DFT results

tetragonal Al2Ir in I41/amd by MACE-MPA-0 (machine-learned potential) (remark: without LO-TO splitting) → top optical phonon 343 cm-1
monoclinic Ta5Al in C2/m, at 9 GPa by DFT-r2SCAN → longest distance from Al to its first shell of neighbours 3.431 Å, change in volume -4.351 %
rhombohedral Hg2Pb3SSe4 in R3m by PET-MAD-S 1.6 (machine-learned potential) → volume 34 Å³/atom
triclinic CH3N3O2S in P-1 by HSE06+D3(BJ) → theoretical smallest direct gap 5.759 eV
hexagonal RbScTe2 in P63/mmc by rev-vdW-DF2 (remark: doubtful: it includes the strain energy of another functional's geometry) → energy of formation -1.3 eV/atom
monoclinic Ga4AlBAs4Sb2 in Cm by DFT-HSE06 → theoretical smallest direct gap 1.140 eV, hole mass (harmonic mean over directions) 0.155 m_e
tetragonal LaIr2Al2 in I4/mmm by DFT-r2SCAN → density of states within about 0.2 eV of the Fermi level 0.490 states/eV per atom, shear modulus (Hill average) 58.58 GPa, Young's modulus (Hill average) 151.0 GPa, elastic constant C11 208.9 GPa, elastic constant C12 99.30 GPa, elastic constant C13 74.68 GPa
Sc5AsBi4 in Immm by PET-OMat-S (machine-learned potential) → lowest optical phonon at the zone centre (negative if imaginary) 39.57 cm⁻¹
trigonal SnTe2 in P-3m1 by DFT-PBEsol → theoretical band gap 0.0 eV
PbZnS2 in I-42d by DFT-HSE06 → mean electron mass 0.51 m_e
triclinic C50H60N4S2 in P-1 by rVV10 (remark: doubtful: the cell isn't fully relaxed) → lowest optical phonon at the zone centre (negative if imaginary) 28.43 cm⁻¹
orthorhombic C2Cl4N3P in Cmcm, -1% uniaxial strain along [001] by rVV10 → volume 19 Å³/atom